Calculated properties

MEAM (force field) predicts that PdNi3 [Pmmn, no. 59] has a Hill shear modulus of 75.73 GPa, a Young's modulus E in the Hill approximation of 200.1 GPa, a Hill-averaged Poisson ratio of 0.321, a polycrystalline longitudinal sound velocity of 5.442 km s⁻¹, a vt (polycrystal) of 2.793 km s⁻¹ and a Debye temperature from elastic constants of 405.9 K. SevenNet-l3i5 (machine-learned potential) gives TiVNb2O8 [C222, no. 21] a Hill shear modulus of 31.29 GPa, a Young's modulus E in the Hill approximation of 86.68 GPa, a maximum zone-centre phonon frequency ω_max of the modelled cell of 758.7 cm^-1, a VNbO4–TiNbO4 mixing energy (I-4m2 endmembers as reference) of -30.84 meV atom⁻¹, a Hill-averaged Poisson ratio of 0.385 and a polycrystalline longitudinal sound velocity of 6.143 km s⁻¹.